Calculated properties

| Compound | Space group | Method | Result |
|---|---|---|---|
| YbMo2Al4 | I4/mmm | r2SCAN | Yb 5d contribution to N(E_F) in states per eV per Yb atom 0.31; Yb 4f contribution to N(E_F) in states per eV per Yb atom 3.39; Mo 4d contribution to N(E_F) in states per eV per Mo atom 1.16; Al 3p contribution to N(E_F) in states per eV per Al atom 0.15 |
| Sc2RuZn3 | P63/mmc | r2SCAN | Sc 3d contribution to N(E_F) in states per eV per Sc atom 0.88; Ru 4d contribution to N(E_F) in states per eV per Ru atom 0.81; Zn 3d contribution to N(E_F) in states per eV per Zn atom 0.018 |